adsorbed COOH on Al/Sc-terminated Al3Sc(111) / rev-vdW-DF2 / d_min(O–Al), adsorbate O to surface Al: 1.92 angstrom / d_min(O–Sc), adsorbate O to surface Sc: 2.31 angstrom / d_min(C–Al), adsorbate C to surface Al: 2.00 angstrom / d_min(C–Sc), adsorbate C to surface Sc: 2.57 angstrom / longest O-C bond length in the adsorbate: 1.35 angstrom / adsorbate O–H bond length: 0.98 angstrom
Heusler Zn2AuCu (Fm-3m, cubic), geometry optimized at the r²SCAN level / DFT-PBEsol (remark: the lattice has imaginary phonons at 295 K in one or more functionals) / areal ballistic conductance for transport normal to the (001) plane: 0.940 ×10¹⁵ S/m² / areal ballistic conductance for transport normal to the (110) plane: 0.920 ×10¹⁵ S/m² / areal ballistic conductance for transport normal to the (111) plane: 0.957 ×10¹⁵ S/m²
alpha-alumina, S_{O} defect, overall spin moment 1 μB when the defect charge is +3, 0 μB when it is +2, metastable arrangement when it is +3 / DD-r2SCAN (remark: one charge is never the lowest (negative U); such values missed their lab check) / spectral width of the emission at T = 0 K (e⁻ capture, initial q = +3): 0.85 eV
amorphous SiO2 film surface with an areal OH density of 4.1/nm², reaction [CH3O3S]* + Ru(EtCp)2 → EtCp* + [CH3O3S]Ru(EtCp) (Ru(EtCp)2 = bis(ethylcyclopentadienyl)ruthenium) at a full inhibitor layer of methanesulfonic acid (bound by MeSO3H + OH* → CH3SO3* + H2O; 3.4 per nm²), lateral cell area: 1.45 nm² / r2SCAN+rVV10 (remark: not checked against measurements; from a constrained structure, not a true saddle; one patch of a glass that a learned potential made; the constraint may raise the top; the slab has a lower form) / transition-state energy referenced to the reactants at infinite separation: 2.92 eV / activation barrier from the adsorbed state: 3.70 eV
Ni + Ag system (two neutral atoms in free space), lowest electronic state found, head-on collision, vs. center-of-mass energy / scalar-relativistic MP2 (remark: not checked against measurements) / distance of closest approach at 1 eV: 1.835 angstrom / distance of closest approach at 3 eV: 1.733 angstrom / distance of closest approach at 10 eV: 1.548 angstrom / distance of closest approach at 100 eV: 1.068 angstrom
non-crystalline In-Zn oxide of metal composition In:Zn = 1:2, In atom (bonded to 5 O; 3.71 Å from the defect) at an O vacancy holding one H (charge +1; as H on metal; the missing O was bonded to 2 In and 2 Zn; nearest metals Zn at 2.0 Å, Zn at 2.1 Å, In at 2.1 Å, In at 2.4 Å and Zn at 3.4 Å) / DFT (r2SCAN) (remark: such values missed their lab check, which had only other elements; a learned potential made the glass) / ¹¹⁵In C_Q: 99 MHz / electric field gradient asymmetry parameter: 0.28
Σ31 (7-32)[11-2] symmetric tilt grain boundary in CsCl-type NiAl / PBEsol + Landauer transport (remark: the same calculation in r2SCAN missed its lab check on pure metals' clean boundaries; a lower structure may exist) / RA product: 0.508 fΩ m² / average electron reflection coefficient: 34.3 % / Landauer conductance per unit area: 0.6747 ×10¹⁵ S/m²
gas-phase reaction NiCl2(C2H4) → NiCl2 + C2H4 / a collision-limit estimate on r2SCAN-D4//PBE0-D3(BJ) (remark: not checked against measurements) / upper-limit estimate of log10(k_∞ / s⁻¹) at T = 200 °C: 9.1 / upper-limit estimate of log10(k_∞ / s⁻¹) at T = 300 °C: 10.4 / upper-limit estimate of log10(k_∞ / s⁻¹) at T = 400 °C: 11.2
Ag (silver) (Fm-3m, cubic), Ca on Ag's site at the top of the slip by 1/6[11-2] on (111) / PBEsol on r2SCAN geometries (remark: not checked against measurements) / E_seg at the site nearest the fault plane, negative for binding: -0.093 eV
amorphous InGaZnO4 quenched at 270 K/ps, Ga atom (bonded to 4 O; 3.57 Å from the defect) at an O vacancy holding one H (charge +1; as H on metal; the missing O was bonded to 2 In and 2 Zn; nearest metals Zn at 2.0 Å, Zn at 2.0 Å, In at 2.1 Å, Zn at 3.2 Å and Ga at 3.3 Å) / HSE06 on r2SCAN geometries (remark: such values missed their lab check; a learned potential made the glass; includes a lasting rearrangement of the glass) / ⁷¹Ga QCC (C_Q): 12.5 MHz
monoclinic hafnium oxide (P2_1/c, monoclinic), N_{O}-Si_{Hf} associate, charge -1, on the O site with 4 Hf at 2.14 to 2.25 Å, atom: Hf with 6 O at 2.07 to 2.27 Å and 1 N at 2.30 Å, 2.3 Å from the defect / HSE06 ΔSCF on r2SCAN geometries (remark: such values missed their lab check, which had only other elements; the frozen core may make Hf's shifts 10 to 20% too large) / Hf 4f core-level shift relative to the perfect crystal: -0.42 eV
2H-molybdenum diselenide (P6_3/mmc, hexagonal), Sn_{Se} defect / r2SCAN+rVV10 / Bader charge of the Sn atom in charge state 0: 0.42 e / Bader charge of the Sn atom in charge state -1: 0.30 e / Bader charge of the Sn atom in charge state -2: 0.19 e
F + Re system (two neutral atoms in free space), lowest-energy electronic solution found, vs. two non-interacting atoms / scalar-relativistic ωB97M-V (remark: not checked against measurements; lacks spin-orbit coupling, which matters here) / E_int at R = 0.8 Å: 166.2 eV / E_int at R = 0.9 Å: 96.22 eV / E_int at R = 1 Å: 56.02 eV / E_int at R = 1.1 Å: 31.92 eV / E_int at R = 1.2 Å: 17.24 eV / E_int at R = 1.3 Å: 8.430 eV
all-amorphous HfO2-on-Al2O3 stack, Hf atom (bonded to 5 O at 1.95 to 2.26 Å; 2.1 Å from the defect's centre; 0.4 Å into the amorphous HfO2 from the interface) at an O vacancy (charge 0; 0.3 Å into the amorphous Al2O3 from the interface) in a stack / PBEsol ΔSCF on HSE06 geometries (remark: atoms' shifts narrowly missed their lab check; one small model of the interface; the frozen core made Hf's shifts 21% too large in test molecules) / change in the same atom's Hf 4f binding energy on introducing the defect: -0.54 eV / initial-state term of ΔE_B(Hf 4f) relative to the same atom in the defect-free model: -0.23 eV / ΔE_B^final(Hf 4f), screening term only, vs. the same atom without the defect: -0.31 eV
an O vacancy with added H and F near the interface of amorphous Al2O3 on amorphous InGaZnO4, 0.4 Å into the amorphous Al2O3 from interface 2 / DFT (r2SCAN) (remark: one site in one model; shallow levels aren't counted) / charge state stable throughout the band gap of amorphous InGaZnO4: 2 e
a-Si3N4 slab terminated by NH2 (4.3 nm⁻²) and NH (4.3 nm⁻²), tetrakis(dimethylamido)hafnium adsorbed on a full inhibitor layer of hexafluoroacetylacetone (enol) (bound by Hhfac + NH2* → C5HO2F6* + NH3; 1.7 per nm²), lateral cell area: 1.16 nm² / transition-state theory on optB88-vdW//r2SCAN+rVV10 (remark: not checked against measurements; one patch of a glass that a learned potential made; the slab has a lower form; with estimated vibrations) / Arrhenius E_a for molecular desorption at 250 °C: 0.88 eV / log10 k_des (k_des in s⁻¹) for desorption of the intact molecule at 150 °C: 8.6 / log10 k_des (k_des in s⁻¹) for desorption of the intact molecule at 250 °C: 10.7 / log10 k_des (k_des in s⁻¹) for desorption of the intact molecule at 350 °C: 12.0
Si-O bond breaking by H2O, with assistance from H3PO4, in the water-solvated SiF3-OSiH3 cluster model of SiO2, associative attack at 1 molar etchant, with 3 more water molecules included explicitly / r2SCAN-D4/SMD//B3LYP-D4 (remark: this method missed its lab check) / relative Gibbs energy of the post-reaction complex (25 °C, separated reactants as zero): 22.8 kJ/mol
D022 niobium trialuminide, D0_22 structure / r2SCAN with spin–orbit coupling (remark: not checked against measurements) / areal ballistic conductance for transport normal to the (001) plane: 0.0921 ×10¹⁵ S/m² / areal ballistic conductance for transport normal to the (100) plane: 0.0845 ×10¹⁵ S/m² / areal ballistic conductance for transport normal to the (110) plane: 0.0825 ×10¹⁵ S/m² / areal ballistic conductance for transport normal to the (101) plane: 0.0902 ×10¹⁵ S/m² / areal ballistic conductance for transport normal to the (111) plane: 0.0869 ×10¹⁵ S/m² / mean ballistic G/A, averaged over all planes: 0.0914 ×10¹⁵ S/m²
AlHMe2 adsorbed on bare C54-TiSi2(001), coverage 0.64 per nm², reacted: split into AlC2H6 (on Si and Ti) and H (on Si and Ti), 1 Al-H bond opened / rev-vdW-DF2 (remark: not checked against measurements; the thin slab distorts; counts from the monomer, though the vapour can be largely dimers; the surface is metastable, as it has a lower form; other products may be lower) / reactive adsorption energy E_ads vs. gas-phase adsorbate (more negative = stronger binding): -2.16 eV
bare GaN(10-10), etch step COF2(g) → COF (on 1 Ga and 1 N) + F (on 1 Ga) (COF2 breaking its C-F bond), 0.99 nm² cell / rev-vdW-DF2//r2SCAN+rVV10 (remark: not checked against measurements) / relative energy of the product (separated reactants = 0): -3.41 eV
wurtzite-type Al0.75Sc0.25N containing Hf at 12.5% of cation sites and charge-balancing cation vacancies at 4.17% of cation sites, fully relaxed, single Al28Sc12Hf6N48 SQS / DFT (r2SCAN) / c-axis longitudinal speed of sound under open-circuit conditions: 7.50 km s⁻¹
clean Ir(111), reaction MoCl5 → MoCl4* + Cl*, 1.02 nm² slab cell, gas phase at 10 Pa / transition-state theory on r2SCAN+rVV10 (remark: this method missed its lab check on sticking probabilities) / Arrhenius activation energy of the reaction from the adsorbed state at 250 °C: 0.14 eV / log10 of the prefactor of the reaction from the adsorbed state in s⁻¹ at 250 °C: 12.9 / decadic logarithm of the rate coefficient in s⁻¹ for reaction out of the adsorbed state at 250 °C: 11.5 / log10 of the reverse rate constant in s⁻¹ at 250 °C: 8.6 / log10(forward TOF / s⁻¹) at 250 °C, without the back reaction: 4.1
gas-phase ion-pair formation e⁻ + ZnEt(SiMe3) → Zn(SiMe3)⁺ + C2H5⁻ + e⁻ / B2GP-PLYP-D3(BJ)//ωB97X-D3(BJ) (remark: not checked against measurements) / 0 K thermochemical limit for the reaction: 8.83 eV
single Sn adatom on a free-standing h-BN monolayer containing a single N vacancy / RPBE on r2SCAN+rVV10 geometries (remark: the same calculation in r2SCAN+rVV10 missed its lab check) / binding energy at the global-minimum site with respect to the free atom, positive if bound: 2.04 eV / energy at the top of the pass-through barrier, relative to the atom far from the sheet: 3.23 eV / energy relative to an adatom on the pristine sheet at its deepest site: -2.00 eV / transition-state energy for passing through the sheet, relative to an adatom on the pristine sheet: 3.27 eV